Simulation summary

r2SCAN+rVV10 run on Ba2InAs2F in P4_2/mcm, no. 132 finished: shear modulus G = 20 GPa, Young's modulus (Y) = 53 GPa
r²SCAN run on CdSnO2(OH)2 in C2/m finished: density = 5.50 g/cc, signed distance to the hull of all other phases (positive above) = 23 meV atom⁻¹, cohesive energy E_c = 3.95 eV/atom
r²SCAN run on Ni8IrAl8Si2 in R3m, no. 160 finished: V/N = 12.2 Å3/atom
the study of doping limits (r2SCAN, against HSE06's band edges) run on Cu2Ga3Al3TeS9 in P1, no. 1 finished: n-type Fermi-level limit below E_C = 1.16 eV, p-type dopability limit above the valence band edge = 0.89 eV, minimum of the electron and hole doping limits = 0.89 eV
r²SCAN run on LiCa2AlAs2Se in P2/m finished: V/N = 22.5 Å3/atom
HSE run on La31SnO32Se8S16 in Pmm2, no. 25 finished: calculated band gap E_g = 1.58 eV
HSE run on K4BaTeBr4 in I4/m, no. 87 finished: calculated band gap E_g = 3.10 eV
HSE run on Li4Ti5O12 in C2/c finished: net magnetic moment μ = 0.00 μB per atom
r²SCAN run on Cd2PI in Pna21 finished: net magnetic moment μ = 0.00 μB per atom
r²SCAN run on LiCoV4O8 in R3m, no. 160, neutral missing O atom (Va_O) finished: total magnetic moment change ΔM upon vacancy formation = 0.07 μ_B
HSE run on La2CeYTi2O10 in Pm finished: calculated minimum direct band gap = 2.31 eV
r²SCAN run on (010) (NH4)2CsAgZn4F12 surface in Pm, no. 6 finished: surface energy σ = 0.40 J/m^2
RPBE run on (0001) Sr5In2Al3Sn surface in P-6m2, no. 187 finished: RPBE adsorption energy of H = -0.05 eV
r²SCAN run on Al35N36H3 in P3m1, no. 156 finished: bulk elastic modulus = 199 GPa
r2SCAN+U run on HgMnTe3O12 in R-3, no. 148 finished: shear modulus G = 93 GPa, Young's modulus (Y) = 223 GPa
GGA-PBEsol run on (210) FeB-type YPt surface finished: E_vac − E_F = 3.47 eV